r2SCAN predicts that orthorhombic AgBC4P2N2 (No. 35) (remark: doubtful: the cell and its end members may not have kept one structure) has an E_mix (ref. AgBC4N4 and AgBC4P4, both P-43m) of -32.56 meV/atom. PET-OMAD-S (machine-learned potential) predicts that AgBC4P3N (R3m) (remark: doubtful: the cell and its end members may not have kept one structure) has an E_mix (ref. AgBC4N4 and AgBC4P4, both P-43m) of -22.11 meV/atom.